DFT results

## CdZn5S4Te2 (P3m1, No. 156), neutral Te-on-Zn antisite (Te(Zn)) (site 4 of 5), 36-atom cell, from the pure elements
DFT (PBEsol) results
defect formation enthalpy ΔH_f: 2.77 eV

## CaCu2Bi2O4Se2 (I4/mmm, No. 139), neutral Bi-on-Cu antisite (Bi(Cu)), 33-atom cell, from the pure elements
DFT (r2SCAN) results
remark: doubtful: it includes the strain energy of another functional's geometry
defect formation enthalpy ΔH_f: 1.28 eV

## Zr3Co2In3 (P31m, No. 157), neutral N at an interstitial site (N(i)), 24-atom cell, from the pure elements
GAM results
remark: doubtful: it includes the strain energy of another functional's geometry
defect formation enthalpy ΔH_f: -0.09 eV

## ordered CdS0.25Se0.625Te0.125 (Cm, No. 8), neutral Te-on-Se antisite (Te(Se)) (site 5 of 5), 32-atom cell, from the pure elements
PET-OMat-S (machine-learned potential) results
defect formation enthalpy ΔH_f: 0.45 eV